Within DFT (r2SCAN), BiSc5Te4 in Immm, no. 71 is found to have a bulk modulus of 66 GPa.